In5BAs6 (No. 6) ((001)-plane biaxial strain: +2%, cell clamped out of plane) was studied in PET-OMAD-S (machine-learned potential), where its elastic strain energy equals 8.107 meV atom⁻¹ and its average of the two in-plane principal stresses (tension taken as positive) equals 2.464 GPa.

SrCrO2 (P4/mmm) (-1% biaxial strain in the (100) plane) was studied in SevenNet-l3i5 (machine-learned potential), where its elastic strain energy equals 1.773 meV atom⁻¹ and its average of the two in-plane principal stresses (tension taken as positive) equals -2.005 GPa.

Within MACE-MPA-0 (machine-learned potential), Au2GaSn2 (No. 36) ([010] axis strained uniaxially by -2.4%) is found to have an elastic strain energy of 1.496 meV atom⁻¹ and a uniaxial stress (+ tensile, − compressive) of -0.756 GPa.

SnSiGeO6 (No. 1) (ε_biax = +1.6% in the (010) plane) was studied in PET-MAD-S 1.6 (machine-learned potential), where its elastic strain energy equals 1.272 meV atom⁻¹ and its average of the two in-plane principal stresses (tension taken as positive) equals 0.820 GPa.

PtN2 (No. 205) ((001)-plane biaxial strain: +1.6%, cell clamped out of plane) was studied in PET-MAD-S 1.6 (machine-learned potential), where its elastic strain energy equals 10.82 meV atom⁻¹ and its average of the two in-plane principal stresses (tension taken as positive) equals 11.15 GPa.

Zr4N2O5 (No. 108) (ε_biax = +1% in the (110) plane) was studied in MACE-MPA-0+D3(BJ) (machine-learned potential), where its elastic strain energy equals 2.651 meV atom⁻¹ and its average of the two in-plane principal stresses (tension taken as positive) equals 3.447 GPa.

VNbO5 (No. 129) ([100] axis strained uniaxially by -0.75%) was studied in PET-OMAD-S+D3(BJ) (machine-learned potential), where its elastic strain energy equals 0.292 meV atom⁻¹ and its uniaxial stress (+ tensile, − compressive) equals -0.952 GPa.

TaVGe (No. 74) ([100] axis strained uniaxially by -1.6%) was studied in PET-OMat-S (machine-learned potential), where its elastic strain energy equals 2.129 meV atom⁻¹ and its uniaxial stress (+ tensile, − compressive) equals -2.674 GPa.

Within CHGNet 0.3.0 (machine-learned potential), NbNi2 (P63/mmc) (-3% biaxial strain in the (0001) plane, other dimensions held) is found to have an elastic strain energy of 28.35 meV atom⁻¹ and an average of the two in-plane principal stresses (tension taken as positive) of -12.39 GPa.

Within PET-OMat-S (machine-learned potential), Zr3Pd5 (No. 123) ([110] axis strained uniaxially by +1.5%) is found to have an elastic strain energy of 2.387 meV atom⁻¹ and a uniaxial stress (+ tensile, − compressive) of 2.862 GPa.

Within PBEsol, Ag2Al2S3Te (No. 5) ([001] axis strained uniaxially by -0.8%) is found to have an elastic strain energy of 0.173 meV atom⁻¹ and a uniaxial stress (+ tensile, − compressive) of -0.293 GPa.

Within PBEsol, GaAl4N5 (No. 82) (under uniaxial strain of +3% in the [110] direction, other dimensions fixed) is found to have an elastic strain energy of 10.08 meV atom⁻¹ and a uniaxial stress (+ tensile, − compressive) of 10.07 GPa.

Within AM05, hexagonal WO3 (P6/mmm) (+2.25% shear strain between [1-100] and [0001]) is found to have an elastic strain energy of 1.423 meV atom⁻¹ and a stress in shear of 1.344 GPa.

Within PBEsol, A-La2O3 (shear strain of +1.2% between the [0001] and [1-100] directions) is found to have an elastic strain energy of 0.460 meV atom⁻¹ and a stress in shear of 0.789 GPa.

Within MACE-MPA-0+D3(BJ) (machine-learned potential), CuSnO2 (No. 12) (ε_biax = -1.5% in the (010) plane) is found to have an elastic strain energy of 2.000 meV atom⁻¹ and an average of the two in-plane principal stresses (tension taken as positive) of -1.258 GPa.

Within SOGGA, Ag2GeS3 (No. 36) (under uniaxial strain of -3.6% in the [010] direction, other dimensions fixed) is found to have an elastic strain energy of 8.718 meV atom⁻¹ and a uniaxial stress (+ tensile, − compressive) of -3.572 GPa.